Computed values

According to transition-state theory on optB88-vdW//r2SCAN+rVV10, the reaction Ru(PhEt)(Et-chd·H)* + H2 → Ru(Et-chd·H)(H2)* + PhEt on SiO<sub>2</sub> (amorphous, 4.1 OH/nm²) with the adsorbate from O-H* + Ru(PhEt)(Et-chd) → O-Ru(PhEt)(Et-chd·H)* (1.45 nm² surface unit cell, gas-phase pressure of 10 Pa) (remark: not checked against measurements; a lower path may exist; from a constrained structure, not a true saddle; one patch of a glass that a learned potential made; the precursor's own reaction is doubtful; the slab has a lower form; with estimated vibrations) has a log10(k/s⁻¹) from the adsorbed state at 250 °C of -8.6.

At the transition-state theory on ωB97M-V//r2SCAN+rVV10 level, the reaction [C2F3O2]* + HfCp(NMe2)3 → NMe2* + [C2F3O2]Hf(C5H5)(NMe2)2 (HfCp(NMe2)3 = (cyclopentadienyl)tris(dimethylamido)hafnium) at a full inhibitor layer of CF3COOH (bound by CF3COOH + NH2* → C2O2F3* + NH3; 3.4 per nm²), less one molecule per cell, on a-Si<sub>3</sub>N<sub>4</sub> slab terminated by NH<sub>2</sub> (4.3 nm⁻²) and NH (4.3 nm⁻²) (1.16 nm² surface unit cell, gas-phase pressure of 10 Pa) (remark: not checked against measurements; a higher saddle may lie on the way; an unconfirmed saddle; its edge-sharing tetrahedra may be unusually reactive; one patch of a glass that a learned potential made; the slab has a lower form; with estimated vibrations) shows a log10(k/s⁻¹) from the adsorbed state at 250 °C of -22.8.

According to transition-state theory on rev-vdW-DF2//r2SCAN+rVV10, the reaction [I]* + Ru(EtCp)2 → EtCp* + [I]Ru(EtCp) (Ru(EtCp)2 = bis(ethylcyclopentadienyl)ruthenium) at a full inhibitor layer of iodoethane (bound by EtI → C2H4* + I* + ½ H2; 2.5 per nm²) on clean Ru(0001) surface (1.57 nm² surface unit cell, gas-phase pressure of 10 Pa) (remark: not checked against measurements; from a constrained structure, not a true saddle; with estimated vibrations) has a log10(k/s⁻¹) from the adsorbed state at 250 °C of -14.2.

At the transition-state theory on rev-vdW-DF2//r2SCAN+rVV10 level, the reaction Ta(NtBu)(NMe2)3 → Ta(NMe2)3* + NtBu* (Ta(NtBu)(NMe2)3 = (tert-butylimido)tris(dimethylamido)tantalum) on clean Mo(110) surface (1.12 nm² surface unit cell, gas-phase pressure of 10 Pa) (remark: this method missed its lab check on sticking probabilities; crowded by its periodic images; with estimated vibrations) shows a log10(k/s⁻¹) from the adsorbed state at 250 °C of 6.2.